Simulation summary

dititanium carbide (Ti<sub>2</sub>C) in I4<sub>1</sub>/amd, C-site N, substitution level 1/8 by DFT-PBEsol → substitution energy E<sub>sub</sub> -2.25 eV
Zr4Nb2SiCN4 in Cm by DFT-r2SCAN (remark: doubtful: it includes the strain energy of another functional's geometry) → ΔH<sub>mix</sub> relative to Zr<sub>2</sub>NbCN<sub>2</sub> (Cm) and Zr<sub>2</sub>NbSiN<sub>2</sub> (Cm) 54.59 meV atom⁻¹